First-principles data

Ru 5-atom cluster on the bare (001) face of tetragonal W₂N (β-Mo₂N-type), lowest form found, unreacted with the surface
functional: RPBE
remark: the same calculation in r2SCAN+rVV10 missed its lab check; a larger cell may hold a lower, longer shape; rests on an intact structure that is metastable against reacting with the surface; the surface is metastable, as it has a lower form
cluster binding energy per atom vs. separated adatoms on the surface (positive = bound): 0.10 eV
ΔE for detaching one adatom to infinite separation on the surface: 0.35 eV
formation energy per atom with respect to bulk metal: 0.77 eV
Eb/n relative to isolated gas-phase atoms (positive = bound): 5.21 eV
splitting energy into 3-atom + 2-atom adsorbed clusters: 1.46 eV

low-cristobalite SiO₂ (101) facet terminated by single silanols at 4.9/nm², Mo atom (in Cl2H2MoO2; bonded to 2 O and 2 Cl, and to O of the surface) of the adsorbed product of the step O-MoCl3(OH)* + H2O → O-MoCl2(OH)2* + HCl (earlier: MoCl5 binds at O-H and loses Cl as HCl, then H2O replaces the grafted group's Cl with OH, releasing HCl), coverage 0.61 per nm²
functional: HSE06 ΔSCF on r2SCAN+rVV10 geometries
remark: not checked against measurements; the product may have lower forms; about the mean of a spin-split line; functionals disagree widely; less sure for a transition metal in a compound
core-level Mo 3d5/2 binding-energy shift (relative to Mo bonded to 6 C in gaseous hexacarbonylmolybdenum): 4.43 eV

aqueous-phase reaction of OH⁻ and N(CH₃)₄⁺ with the silicon cluster model Si(OH)₃-SiH₃ that breaks the Si–Si bond, 3 further explicit waters, etchant at 1 mol/L, its parts already together, associative path
functional: ωB97M-V/C-PCM//B3LYP-D4
remark: this method missed its lab check
Gibbs energy of activation at 25 °C taken as the largest increase from the reactants or any preceding minimum: 54.0 kJ mol⁻¹
per-bond log10 TST rate (rate in s⁻¹) for 1 M preassociated etchant at T = 25 °C: 3.3

aqueous Si(NH2)2-NH in the ring Si(NH2)2NH(SiH2NH), before any attack on the bond shown by the dash
functional: B3LYP-D4/C-PCM
distance between the central Si and the leaving N: 1.746 Å

gas-phase electron-impact dissociative ionization e + SO₂(OH) → SO(OH)⁺ + O + 2e
functional: CCSD(T)//ωB97X-D3(BJ)
remark: not checked against measurements
thermochemical threshold at 0 K: 12.49 eV

bare Mo(110) surface versus an amorphous Si₃N₄ surface with 4.3 NH₂ per nm² and 4.3 NH per nm², initial uptake of MoO2Cl2 after the inhibitor 1,2,4-triazole (100 Pa; a layer with a one-molecule gap in each cell wherever it stays), precursor at 10 Pa
functional: transition-state theory on optB88-vdW//r2SCAN+rVV10 (no better than guessing on published processes)
remark: r2SCAN+rVV10 missed its lab check on sticking probabilities; first steps on ideal surfaces, not a film's selectivity; one patch of a glass that a learned potential made; the slab has a lower form; this approach missed its lab check on selectivity; uptake on Mo(110) may be too high
log10[uptake rate on Mo(110) / uptake rate on Si₃N₄] at 400 °C: 6.7
log10[uptake rate on Mo(110) / uptake rate on Si₃N₄] at 550 °C: 6.4

AlCl adsorbed on Cu(111), 0.9 nm² cell
functional: rev-vdW-DF2
remark: the surface itself rearranges; at best metastable in rev-vdW-DF2
φ (coverage 13.3 nm⁻²): 5.83 eV
mean Bader charge per adsorbate at 13.3 per nm²: 0.70 e

monoclinic HfO₂, Mo-for-Hf substitution, net spin 2 μB at charge 0 and 3 μB at charge -1
functional: HISS
configuration coordinate displacement ΔQ for the 0/-1 transition: 2.98 amu^½ Å
max. atomic displacement, 0/-1: 0.30 Å

InGaZnO₄ (amorphous, low density, 4.75 g/cm³), O atom (neighbours Ga at 1.88 Å (which has 4 O), In at 2.14 Å (5 O), In at 2.19 Å (5 O)), defect-free, quenched sample 4, 1 eV broadening, energy scale calibrated to ZnO's measured peak
functional: r2SCAN with half a core hole
remark: such values missed their lab check; a learned potential made the glass
oxygen K-edge XAS onset (0.25 Mb cross-section threshold): 531.60 eV
intensity-weighted mean energy of the O K-edge absorption (528–548 eV): 538.63 eV
photon energy of the 1st of 4 absorption maxima at the oxygen K edge: 534.1 eV
E_peak (O K-edge XAS, 2nd of 4 peaks): 536.4 eV
oxygen K-edge NEXAFS peak position (3rd peak out of 4): 538.7 eV
X-ray absorption peak energy Ep (O K edge, 4th of 4 peaks): 545.2 eV

4H-SiC in P63mc, vacancy of C, 4H polytype, charge +1, spin 1/2, on the quasi-cubic site of C, about Cs symmetry, nucleus: Si with 3 C at 1.86 to 1.91 Å, 3.04 Å from the atom with the most spin
functional: HSE06
remark: the isotropic part lacks core polarization
Fermi-contact hyperfine coupling a for silicon-29: -94.3 MHz
axial component b of the ²⁹Si hyperfine tensor (A∥ = a + 2b): -13.5 MHz

(0001) surface of β-Si₃N₄ bearing 6.0 NH₂ and 6.0 NH per square nanometer, band of the N-H stretch of hydrogen-bonded NH bonded to two Si (the higher in wavenumber of 2 such; one mode per cell) at the reacting site after the step N-H* + SiMe3Cl → N-SiMe2Cl* + CH4, 1.5 nm² cell
functional: r2SCAN+rVV10
remark: the product may have lower forms
mean length of the bonds involved in the stretch: 1.025 Å
Cartesian harmonic force constant k coupling the two atoms along their bond: 36.6 eV/Å²
d(H···N): 2.13 Å

silicon dangling bond with two O back-bonds and one Si back-bond near the SiO₂/Si(110) interface, 1.4 Å into the amorphous SiO2 from interface 1, total charge -1, reaction: Si-H + H in a bond of the channel → bare Si + H2
functional: HISS + transition-state theory with a kT/h prefactor
remark: one path at one site in one model; the bonds that change differ from those named; the same calculation in HSE06 missed its lab check
decadic logarithm of the forward rate constant in 1/s, corrected for zero-point energy, at 125 °C: -10.5
decadic logarithm of the forward rate constant in 1/s, corrected for zero-point energy, at 400 °C: -0.7

gaseous ZrOF2, name: difluorooxozirconium
functional: PBE0-D3(BJ)//ωB97X-D3(BJ)
remark: not checked against measurements
vertical ionization potential: 11.23 eV
adiabatic ionization energy (AIE): 10.38 eV
vertical electron affinity: 1.53 eV
adiabatic electron affinity (EA_a): 1.64 eV
vertical electron detachment energy of the anion: 1.77 eV

TiSi in Pnma, Si self-interstitial
functional: r2SCAN + dilute-defect thermodynamics
remark: not checked against measurements
effective defect formation energy in the stoichiometric compound at low temperature: 4.41 eV

reaction SiH₃Cl(g) + SiH₄(g) → Si₂H₆(g) + HCl(g)
functional: transition-state theory with Eckart tunneling on ωB97M-V//ωB97X-D3(BJ)
remark: not checked against measurements
log10(k∞/k_coll) at 100 °C: -37.6
log10(k∞/k_coll) at 200 °C: -30.3
log10(k∞/k_coll) at 300 °C: -25.5
log10(k∞/k_coll) at 400 °C: -22.1

SiBr₄ adsorbed on the hydroxylated monoclinic ZrO₂ (-111) surface (4.5 bridging OH/nm²), coverage 0.75 per nm², intact
functional: r2SCAN+rVV10 in VASP
remark: not checked against measurements; partly dissociated, with a bond stretched by over 18%; a bond of the surface opens
E_slab+ads − E_slab − E_ads,free: -2.24 eV

insertion channel of the gas-phase SiH₂ + Ti(CH₃)Cl₃ reaction leading to Ti(SiH₂Cl)(CH₃)Cl₂
functional: ωB97M-V//ωB97X-D3(BJ)
remark: this method missed its lab check on transition metals' reaction enthalpies
enthalpy change of the reaction at 298 K: -131.8 kJ mol⁻¹
reaction Gibbs free energy (T = 100 °C, p = 1 bar): -78.3 kJ mol⁻¹
reaction Gibbs free energy (T = 200 °C, p = 1 bar): -62.7 kJ mol⁻¹
reaction Gibbs free energy (T = 300 °C, p = 1 bar): -47.0 kJ mol⁻¹
reaction Gibbs free energy (T = 400 °C, p = 1 bar): -31.2 kJ mol⁻¹

NiAl in Pm-3m, isolated 1.73 nm thick (111) slab, 21 atomic layers, both faces Al-terminated, 300 K, current along [10-1]
functional: RPBE on rescaled r2SCAN geometries
remark: not checked against measurements
ballistic conductance per unit width at E − EF = -0.2 eV: 16.4 G₀/nm
ballistic conductance per unit width at E − EF = -0.1 eV: 15.6 G₀/nm
ballistic conductance per unit width at E − EF = +0.1 eV: 17.0 G₀/nm
ballistic conductance per unit width at E − EF = +0.2 eV: 14.4 G₀/nm

Mg-substituted m-phase Hf₀.₅Zr₀.₅O₂ (P21/c) with a Mg cation fraction of 3.12% and a compensating O-vacancy fraction of 1.56%, clamped to the polar phase's (001) plane at 0% biaxial strain, in its own lowest orientation, one quasi-random Zr16Hf15MgO63 cell
functional: LDA
remark: not checked against measurements
shortest edge length of the pseudo-cubic unit cell: 4.996 Å
intermediate edge length of the pseudocubic cell: 5.188 Å
longest pseudocubic axis: 5.225 Å

isolated system of one neutral potassium atom and one neutral scandium atom, lowest electronic state found, classical scattering by the repulsive part of the potential, by centre-of-mass energy
functional: scalar-relativistic LDA
remark: not checked against measurements
transport cross-section σtr at E = 100 eV: 3.51 Å²
transport cross-section σtr at E = 300 eV: 1.98 Å²
transport cross-section σtr at E = 1000 eV: 0.948 Å²
transport cross-section σtr at E = 3000 eV: 0.424 Å²

wurtzite ZnO with Na on 8.33% of the cation sites and Al on 8.33% of the cation sites, stress-free, one quasi-random Zn40Na4Al4O48 cell, single domain
functional: PBEsol
remark: not checked against measurements
stiffness tensor element c11: 184 GPa
stiffness tensor element c12: 109 GPa
stiffness tensor element c13: 97 GPa
stiffness tensor element c33: 182 GPa
stiffness tensor element c44: 35 GPa

diamond cubic Si in Fd-3m, vacancy of Si next to interstitial Cl, net spin 1 μB at charge +2 and 0 μB at charge +1
functional: HISS
remark: may be a broken-symmetry spin state; such values missed their lab check
structural relaxation energy of the q = +2 state from the atomic positions of the q = +1 state: 0.15 eV
dimensionless Huang–Rhys coupling constant S for the defect relaxing in charge state +2 from its charge +1 geometry: 9.8
effective phonon energy ħΩ in charge state +2, along the +2/+1 configuration coordinate: 16 meV
structural relaxation energy of the q = +1 state from the atomic positions of the q = +2 state: 0.17 eV
dimensionless Huang–Rhys coupling constant S for the defect relaxing in charge state +1 from its charge +2 geometry: 9.7
effective phonon energy ħΩ in charge state +1, along the +2/+1 configuration coordinate: 17 meV

Ti(CH₃)Cl₃ + AlH₃ → TiHCl₃ + AlH₂(CH₃) (gas-phase ligand exchange)
functional: ωB97M-V//ωB97X-D3(BJ)
remark: not checked against measurements; a lower saddle may exist
TS enthalpy at 298 K relative to separated reactants (singlet pathway, step 2 of 2): -37.3 kJ mol⁻¹

rhombohedral LaAlO₃ in R-3c, H in an interstitial position, in its lowest form at each charge
functional: DD-r2SCAN
remark: rough, as the host's stress is far from linear; not checked against measurements
relaxation volume (charge state +1, electron reservoir at the VBM): 4.0 Å^3
relaxation volume ΔV_rel of the +1 charge state, Fermi energy at the conduction band edge: 2.6 Å^3
change in formation energy per unit tensile biaxial strain in the (001) plane for charge state +1 with the Fermi level at the valence band maximum: -86 meV/%
rate of change of the formation energy with uniaxial-stress tensile strain along [100], q = +1, Fermi energy at the valence band edge, lowest value over orientations: -58 meV/%
upper limit over orientations of the formation energy vs. tensile strain slope, uniaxial stress along [100], charge +1, Fermi energy at the valence band edge: 54 meV/%

reaction Ni(acac)* + O* → Ni(CH3C(O)CHC(CH2)O)* + OH* on Ni(111), acac: acetylacetonate
functional: harmonic transition-state theory on optB88-vdW//rev-vdW-DF2
remark: the same calculation in rev-vdW-DF2 missed its lab check on barriers; the barrier may be too low, as DFT didn't follow the whole path
log₁₀(k1/s⁻¹), forward step, per site with θ = 1 for each adsorbed reactant, T = 200 °C: 3.9
log₁₀(k1/s⁻¹), forward step, per site with θ = 1 for each adsorbed reactant, T = 300 °C: 5.2
log₁₀(k1/s⁻¹), forward step, per site with θ = 1 for each adsorbed reactant, T = 400 °C: 6.2
log10(k_rev/s⁻¹) at 300 °C, per site at unit coverages: 5.9

cubic diamond (C), complex formed by a C self-interstitial and H in an interstitial position, charge 0, spin 1/2, about Cs symmetry, nucleus: H with 1 C at 1.01 Å, part of the defect, 1.8 Å from the atom with the most spin
functional: HSE06
isotropic hyperfine constant a of the ¹H nucleus: 4.31 MHz
¹H anisotropic hyperfine constant b (A∥ = a + 2b): 6.11 MHz
Voronoi spin population of the atom: 0.002 electrons
s-orbital spin population in the atom's PAW sphere: 0.001 electrons

gas-phase reaction AlH(CH3)I → Al(CH3)I + H
functional: a collision-limit estimate on r2SCAN-D4//PBE0-D3(BJ) with Lindemann falloff
remark: not checked against measurements
log₁₀ kub (s⁻¹), upper bound at T = 300 °C and p(N₂) = 100 Pa: -13.8

gas-phase dissociation InMe2(NHtBu)⁺ → InMe2 + NHtBu⁺ (rearranged)
functional: ωB97M-V//ωB97X-D3(BJ)
remark: not checked against measurements
dissociation energy (T = 0 K): 0.71 eV

clean Ru(0001), ordered monolayer of the phosphonic acid C12H27O3P (R-PO(OH)2 → RPO3* + H2, R = dodecyl), 4.54 molecules per nm², 2 per cell
functional: rev-vdW-DF2
remark: this kind of calculation missed its lab check; such changes were mostly too negative
work function shift relative to the uncoated surface: -1.24 eV

PH adsorbed on the Ni/Si termination of NiSi(111)
functional: r2SCAN+rVV10//rev-vdW-DF2
remark: the same calculation in rev-vdW-DF2 missed its lab check
energy of formation from PH₃(g) and H₂(g): -1.18 eV

a free-standing (210) film of 16 cation layers cut from rock salt (Fm-3m) MgO, 2×1 cell, with 4 H2O taken up on each face per 39 Å² cell
functional: PBEsol on r2SCAN+rVV10 geometries
remark: the same calculation in r2SCAN+rVV10 missed its lab check
E_surf (mean of both faces, relative to the crystal and free H2O at 0 K): -0.61 J/m^2
mean H₂O uptake energy per molecule, relative to the adsorbate-free film (negative if downhill): -1.443 eV

gaseous WCp2⁺, quartet, cation of: bis(cyclopentadienyl)tungsten
functional: ωB97X-D3(BJ)
Hirshfeld atomic charge of W: 0.45 e
net Hirshfeld charge per cyclopentadienyl (Cp) ligand: 0.27 e
unpaired spin population on tungsten from Hirshfeld analysis: 2.49
Hirshfeld spin population on each cyclopentadienyl ligand: 0.26